DFT results

1. BaCu2Sb2Sr in Imm2, no. 44: HSE06 hybrid DFT energy of mixing from BaCuSb and SrCuSb in the P63/mmc structure 8.519 meV/atom